bare Co(0001) slab, surface Co atom (bonded to 9 Co, and to C of the adsorbate; 0.1 Å above the adsorbate-free surface's top heavy atom) beside reacted MgCp2 (split into C5H5Mg (on Co) and C5H5 (on Co)), coverage 1.19 per nm² by RPBE ΔSCF on r2SCAN+rVV10 geometries (remark: its lab check passed, but had no case like this; its calibration, in a metal, may not carry over; other products may be lower; about the mean of a spin-split line) → binding energy E_b of the cobalt 2p3/2 level with respect to the Fermi energy after calibration to one experimental line 778.18 eV
adsorbate-free (111) surface of CoSi₂ with Si/Co/Si as its top three atomic layers, surface Co atom (bonded to H and 7 Si, and to B of the adsorbate; 0.4 Å below the adsorbate-free surface's top heavy atom) beside reacted B2H6 (split into B2H5 (on Co and Si) and H (on Co)), coverage 0.91 per nm² by r2SCAN ΔSCF on r2SCAN+rVV10 geometries (remark: its lab check passed, but had no case like this; its calibration, in a metal, may not carry over; other products may be lower) → binding energy E_b of the cobalt 2p3/2 level with respect to the Fermi energy after calibration to one experimental line 778.56 eV